According to r2SCAN, WRu2Ni (space group P4/mmm, no. 123) has a volume per atom of 13.4 Å^3/atom.
At the r2SCAN+D3(BJ) level, W2SSe2Te (space group P3m1) (+1.6% biaxial strain in the (0001) plane, other dimensions held) shows a strain energy per atom of 7.648 meV per atom and a mean in-plane stress σ_∥ (positive = tensile) of 3.598 GPa.
At the PBEsol level, LaLi5 (space group F-43m) shows a bulk modulus of 18 GPa.
At the HSE06+BSE level, Sr2ZnAsPO8 (space group R3m, no. 160) shows a R at 589 nm of 9.461 % and a refractive index at 589 nm of 1.888.